Calculations on Ca₃Zn [Cmcm, no. 63] with r²SCAN, from the optical spectrum yield an ω_p,intra of 3.31 eV.

With r²SCAN, we obtain for HfZn₂Ga [P4/mmm, no. 123] a shear modulus μ of 77 GPa and an E of 190 GPa.

Calculations on Zr₅CuIn₃ [P6₃/mcm, no. 193] with PBEsol yield a ρ of 7.68 g cm⁻³, an E_hull (compound itself excluded from the hull) of 48 meV/atom and a D(E_F) of 1.07 per eV per atom.

Calculations on B20 PtAl [P213] with r²SCAN, with independent particles yield a thin-film extinction coefficient (k) at λ = 365 nm of 2.54 and a 365 nm refractive index (RI) of the film of 2.80.

Calculations on Mg₂Ge₂Sb₃P [C2, no. 5] with r²SCAN yield a max. principal κ_L (300 K, BTE, r2SCAN) of 8.36 W m-1 K-1.

Calculations on Zr₃TiO₈ [I-42m, no. 121] with HSE06 yield a theoretical VBM–CBM gap of 5.13 eV.

Calculations on Th₂CI₃ [C2/m, no. 12] with r²SCAN yield a theoretical VBM–CBM gap of 0.00 eV.

Calculations on CsPaO₃ [Pm-3m, no. 221] (gap: own, wavelength: 589, thickness: 500) with r²SCAN with independent particles and r²SCAN's gap, at long wavelengths yield a long-wavelength refractive index (IPA) of 2.16 and a Δn(ω→0) in the IPA of 0.000.

Calculations on TaNbSe [P4/nmm, no. 129] with vdW-DF-cx yield a ρ of 10.65 g cm⁻³, an E_hull (compound itself excluded from the hull) of -6 meV/atom and a D(E_F) of 0.54 per eV per atom.

Calculations on CaCuAs₂ [Pnma, no. 62] with anisotropic Eliashberg theory in r²SCAN yield an anisotropic Eliashberg T_c (r2SCAN) of 1.6 K.

With r²SCAN, we obtain for Zr₆MnZn₅ [P4/mmm, no. 123] a shear modulus μ of 45 GPa and an E of 117 GPa.

With r²SCAN, we obtain for Hf₅TiC₅ [C2/m, no. 12] a ρ of 11.46 g cm⁻³, an E_hull (compound itself excluded from the hull) of 94 meV/atom, a crystal binding energy relative to isolated atoms of 7.72 eV atom⁻¹ and a D(E_F) of 0.29 per eV per atom.

With Boltzmann equation in the hybrid HSE06, we obtain for MgV₃O₇ [Pnma, no. 62] a fractional contribution of the wave-like channel to κ_ph at T = 300 K (BTE, HSE06 force constants) of 23.22 % and a HSE06-BTE average phonon linewidth normalized by frequency at 300 K of 4.17 %.

With r²SCAN, we obtain for BiRhO3 [Pnma] a net spin moment of 0.00 μB per atom.

With HSE06, we obtain for vanadyl phosphate (VO(PO₄)) [P4/n, no. 85] a theoretical smallest valence-to-conduction band separation at the same k-point of 3.70 eV.

Calculations on MgZnSe₂ [P-4m2, no. 115] with G0W0 with the Wannier-Mott model (from r²SCAN) (remark: with the binding by the Wannier-Mott model) yield a theoretical optical bandgap at the G0W0/BSE level of 3.48 eV and a lowest zero-momentum exciton energy E_X (G0W0/BSE) of 3.48 eV.

Calculations on chalcopyrite silver gallium selenide with MPB, on r²SCAN with the gap of HSE06 yield a smallest centre-to-centre separation of a waveguide pair at λ = 1310 nm of 1204 nm.

With r²SCAN+rVV10, we obtain for Sb₂TeSe₂ [C2/m, no. 12] a c-axis phonon thermal conductivity κ_ph at T = 300 K (Boltzmann transport equation, r²SCAN meta-GGA) of 0.85 W m-1 K-1, a directionally averaged lattice thermal conductivity κ_l at 300 K for a monoisotopic composition (Peierls–Boltzmann equation, r2SCAN) of 0.95 W m-1 K-1 and a relative weight of four-phonon processes in the scattering of heat-conducting phonons at 300 K (r2SCAN Boltzmann transport) of 8.3 %.

With r²SCAN+rVV10, we obtain for BiHg2I2 [P-1] a ρ of 7.96 g cm⁻³, an E_hull (compound itself excluded from the hull) of 14 meV/atom and a crystal binding energy relative to isolated atoms of 1.65 eV atom⁻¹.

Calculations on Ag3Hg [P63/mmc] with r²SCAN yield a λ_ep⟨(ħω)²⟩ with the r²SCAN functional of 28 meV² and an Allen-Dynes logarithmic average frequency ω_ln calculated with the r2SCAN functional of 8.5 meV.

With r²SCAN, we obtain for Mg₆InGa₃ [P2₁/m, no. 11] a spin polarization P of the electric current (P < 0 for minority spin) of 0.00 %, a smallest unscreened plasma frequency for any polarisation direction of 5.42 eV, a free-carrier plasma frequency along the direction where it is highest of 6.31 eV, a ρλ of 13.0 10⁻¹⁶ Ω m², a product of bulk resistivity and mean free path along the most favourable axis of 11.8 10⁻¹⁶ Ω m² and a resistivity–mean free path product along the least favorable axis of 15.1 10⁻¹⁶ Ω m².

Calculations on CaGeO3 [P-1] with r²SCAN yield a low-frequency dielectric constant of 10.3. Measurements on CaGeO3 (perovskite, Pnma) find a static permittivity of 25 (approximate, decompressed high-pressure phase, infrared reflectivity).

With r²SCAN+rVV10, we obtain for BaAg₂SnS₄ [I222, no. 23] an IR intensity of the strongest mode of 335 km/mol per formula unit, a total integrated infrared absorption intensity per unit volume of 10.01 km/mol per Å³, a strongest IR peak intensity normalized to the sum of all IR intensities of 17 % and a maximum zone-center phonon frequency without the nonanalytic correction of 353 1/cm.

With r²SCANh, we obtain for Ca₂Si₂As₃P [C2, no. 5] a net spin moment of 0.00 μB per atom.

Calculations on neodymium indate perovskite with PBEsol, with the gap widened to HSE06's (remark: 4f levels left out) yield an electronic part of the relative permittivity after widening the bandgap to that of HSE06 of 4.3 and an ε_static (E_g widened to the HSE06 value) of 27.9.

Calculations on β-nickel oxalate with r²SCAN+U, Reuss's bound at 300 K yield a r2SCAN+U Reuss bulk modulus B_R at 300 K of 48.5 GPa.

Calculations on HfSiAs [P4/nmm, no. 129] with Meep, on r²SCAN yield a wire-grid extinction ratio (ER) at λ = 248 nm of 37.2 dB and a transmittance of the wire-grid polariser at a wavelength of 248 nm of 44 %.

Calculations on BiScTe₃ [R3m, no. 160] with HSE06 yield a theoretical VBM–CBM gap of 1.54 eV.

Calculations on tin ditelluride (SnTe₂) [I-42d, no. 122] with a calculation of effective masses (r²SCAN on HSE06+D3's structure, without spin-orbit coupling) yield a conduction-band density of states effective mass of 0.52 m0, a density of states effective mass of holes m_dh of 0.63 m0, an average hole effective mass of 0.48 m0, a minimum energy separation to the next conduction band for states near the CBM of 0.00 eV, a lightest principal electron mass of 0.28 m0 and a maximum directional electron effective mass of 0.55 m0.

With r²SCANh, we obtain for PbGa₂O₄ [Ama2, no. 40] a low-frequency dielectric constant of 17.6.

Calculations on MoOBr3 [P21/c] with r²SCAN+U+rVV10 with independent particles and r²SCAN+U+rVV10's gap, where absorption reaches 1 per μm (remark: 0.44 eV above the gap) yield an absorption onset (α = 1 μm⁻¹) of 1.60 eV.

Calculations on 2H-AgCoO2 [P63/mmc] (temperature: 300, mass of: Co, mass: 27.0) with Boltzmann equation in r²SCAN, with Co's mass set to 27 yield an average lattice thermal conductivity at 300 K (BTE, r2SCAN) with the atomic mass of one element changed of 83.53 W m-1 K-1, a phonon thermal conductivity κ_ph in the highest-κ direction at 300 K, from the Boltzmann equation with r2SCAN and a modified mass for one element of 105.34 W m-1 K-1, a smallest principal component of the lattice thermal conductivity tensor at 300 K from the Boltzmann transport equation with r²SCAN and a modified mass for one element of 39.90 W m-1 K-1, a ratio of κ_ph along the most conductive direction to that along the least conductive at 300 K with one element assigned a different mass (Boltzmann transport, r²SCAN meta-GGA) of 2.64, a κ_lat (avg., isotopically pure, 300 K, r2SCAN-BTE, mass of one element modified) of 84.86 W m-1 K-1 and a r²SCAN BTE mode-averaged phonon linewidth normalized by frequency at 300 K with mass substitution on one element of 0.54 %.